Calculations on B2F8NaRb [R-3m] with r2SCAN meta-GGA yield a hole mass (in the ab plane) of 15 m_e and a hole mass (along c) of 14 m_e.
With r2SCAN meta-GGA, we obtain for AcH8LiMn2 [R-3] a hole mass (in the ab plane) of 2.6 m_e and a hole mass (along c) of 13 m_e.
Calculations on Cs2KFeF6 [Fm-3m] with r²SCAN+U shifted to the HSE06 gap yield a refractive index at long wavelengths of 1.51, an electronic permittivity of 2.29, a refractive index at 589 nm of 1.52, a Abbe number of 68, an onset of direct absorption at 1 per μm of 6.41 eV and a calculated onset above band gap of 1.09 eV.
With r2SCAN meta-GGA, we obtain for Ti3WRh2 [P4/mmm] a width of hyperbolic range of 0.00 eV and a mean interband ε2 from 800 to 2500 nm of 49.
With r²SCAN shifted to the HSE06 gap, we obtain for AgCaFTe [P4/nmm] a refractive index at 589 nm (across c) of 2.83 and a refractive index at 589 nm (along c) of 2.78.
Calculations on CaO10P2Zn2 [C2/c] with HSE06 hybrid DFT yield a calculated least direct gap of 3.45 eV.
With r2SCAN meta-GGA, we obtain for GaIrPdSnSr [P4/nmm] (remark: metallic, and in good metals electrons carry most of the heat) a bulk over shear modulus of 3.86, a longitudinal sound speed of 3.88 km/s, a transverse sound speed of 1.70 km/s, a mean sound speed of 1.92 km/s, a Debye temperature of 207 K and a minimum lattice thermal conductivity of 0.53 W/(m K).
With r²SCAN + SOC, we obtain for BaPd2S4Sn [C2] a r2SCAN gap with the coupling of 0.80 eV.